Calculated properties

SrGaAlS4 (P4/nbm) was studied in TM, where its computed widest gap near the Fermi level equals 2.873 eV and its computed gap between filled and empty levels equals 2.873 eV. CdZn7S7Se (Pm) was studied in EV93, where its computed widest gap near the Fermi level equals 2.049 eV and its computed gap between filled and empty levels equals 2.049 eV. Sb substituting for Te (3-fold site) in BiTeO4 (P1) (1 in 8) was studied in HSE06 hybrid DFT, where its computed widest gap near the Fermi level equals 1.497 eV, its computed gap between filled and empty levels equals 1.181 eV, its net spin moment of the cell equals 1 μB and its largest spin moment on one atom equals 0.157 μB. Within DFT-LDA, O-site Se (Se_O) (next to 1 Ge and 1 Hf) in trigonal Ge2HfO9Sr3 (P-3m1, No. 164) (1/27 substitution) is found to have a computed widest gap near the Fermi level of 2.043 eV and a computed gap between filled and empty levels of 2.043 eV. Within HSE06+D3(BJ), triclinic Br2ClIn (P1, No. 1) is found to have a computed widest gap near the Fermi level of 3.928 eV and a computed gap between filled and empty levels of 3.928 eV. Bi substituting for Te in Ga2SnTe (I-42d) (1 in 10) was studied in HSE06 hybrid DFT, where its computed widest gap near the Fermi level equals 0.467 eV and its computed gap between filled and empty levels equals 0.000 eV. Within mTASK, Zn-site Ir (Ir_Zn) in wurtzite-stannite Cu2GeS4Zn (Pmn21, No. 31) (1/4 substitution) (remark: doubtful) is found to have a computed widest gap near the Fermi level of 0.320 eV. When undoped Cu2GeS4Zn (orthorhombic, Pmn21) is measured, the band gap is 2.0 eV. Within DFT (PBEsol), S-site As (As_S) in a sheet of HfS2 (1/24 substitution) is found to have a computed widest gap near the Fermi level of 0.768 eV and a computed gap between filled and empty levels of 0.000 eV.